Computed values

According to TASK on r2SCAN geometries, GaP (F-43m) with Se replacing 1.56% of the P atoms (3.9×10²⁰ cm⁻³) (neutral dopants on a regular lattice, r2SCAN cell of the dopant-free crystal, SOC off) (remark: not checked against measurements) has a shift of the valence band edge on doping (aligned at the host's cores) of -0.028 eV, a spectral weight kept by the valence band edge of 99 %, a share of the valence band edge on Se of 0.7 %, a shift of the conduction band edge on doping (aligned at the host's cores) of -0.045 eV, a spectral weight kept by the conduction band edge of 94 % and a share of the conduction band edge on Se of 1.9 %.